First-principles data

DFT (r2SCAN) gives Se substituting for O (SeO) in cubic strontium titanium oxide (space group Pm-3m, #221) a r_min(Se–O), charge state q = +4 of 1.82 angstrom, a Se off-site displacement, q = +4 of 1.07 angstrom, a r_min(Se–O), charge state q = +2 of 1.87 angstrom, a Se off-site displacement, q = +2 of 0.12 angstrom, a r_min(Se–Ti), charge state q = 0 of 2.30 angstrom and a Se off-site displacement, q = 0 of 0.30 angstrom. DFT (r2SCAN) predicts that Se substituting for O (SeO) in hafnium orthosilicate (space group I41/amd, #141) has a r_min(Se–O), charge state q = +6 of 1.66 angstrom, a Se off-site displacement, q = +6 of 1.24 angstrom, a r_min(Se–O), charge state q = +5 of 1.68 angstrom, a Se off-site displacement, q = +5 of 1.21 angstrom, a r_min(Se–O), charge state q = +4 of 1.74 angstrom and a Se off-site displacement, q = +4 of 1.11 angstrom.